Measurements on HfSiO4 (amorphous) find a static permittivity of 15. According to DFT (PBEsol), HfSiO<sub>4</sub> (F-43m) has an ε<sub>s</sub> of 3.8.

At the DFT (PBEsol) level, alpha-LiAlO<sub>2</sub> ((0001) in-plane biaxial strain of +1.2%) shows an ε<sub>s</sub> of 12.1.

At the DFT (PBEsol) level, GaAl<sub>2</sub>BAs<sub>4</sub> (Pmm2) (remark: doubtful) shows an ε<sub>s</sub> of 13.7.

According to DFT (PBEsol), Mg2ZnO3 (I4/mmm) (-1.6% biaxial strain in the (001) plane) has an ε<sub>s</sub> of 13.2.

In the lab, CaSO4 (Cmcm) shows a static permittivity of 6.3 (anhydrite, logging-tool table value, heading misprinted as farads/m). At the DFT (PBEsol) level, anhydrite (CaSO<sub>4</sub>) shows an ε<sub>s</sub> of 7.1.

When MgCO3 (R-3c) is measured, the static permittivity is 8.1 (298 K). According to DFT (PBEsol), magnesite (MgCO<sub>3</sub>) has an ε<sub>s</sub> of 6.7.

Experiment gives LaYO3 (Pnma) a static permittivity of 29 (film, La2O3 and Y2O3 combined 1:1). At the DFT (PBEsol) level, LaYO<sub>3</sub> (P3m1) shows an ε<sub>s</sub> of 21.7.

In the lab, ZnS (F-43m) shows a static permittivity of 8.3 (β). At the DFT (PBEsol) level, zinc blende ZnS shows an ε<sub>s</sub> of 8.9.

In the lab, KNO2 (phase not stated) shows a static permittivity of 25 (305 K). At the DFT (PBEsol) level, KNO<sub>2</sub> (Cm) shows an ε<sub>s</sub> of 4.4.

At the DFT (PBEsol) level, TiSiC<sub>2</sub> (P3m1) (biaxially strained by +1.5% in the (0001) plane, cell otherwise fixed) (remark: doubtful) shows an ε<sub>s</sub> of 23.4.

Experimentally, unstrained CaCl2 (deformed rutile, Pnnm) has a static permittivity of 10.5. At the DFT (PBE) level, hydrophilite (CaCl<sub>2</sub>) ((010) in-plane biaxial strain of -1.2%) (remark: doubtful: the cell may not be fully relaxed) shows an ε<sub>s</sub> of 7.1.

According to DFT (PBE), YAuO<sub>2</sub> (P6<sub>3</sub>/mmc) has an ε<sub>s</sub> of 12.2.